According to HSE06 on r²SCAN geometries, an O atom (bonded to 1 In, 1 Ga and 2 Zn; 3.57 Å from the defect) at interstitial H (charge -1; as H on metal; nearest metals Zn at 1.6 Å, Zn at 2.6 Å, Ga at 2.7 Å, Zn at 3.1 Å and In at 3.1 Å) in amorphous InGaZnO4 of low density (5.24 g/cm³) (remark: such values missed their lab check; a learned potential made the glass; usually not the lowest form at this charge) has an oxygen-17 quadrupolar coupling C_Q of -2.67 MHz.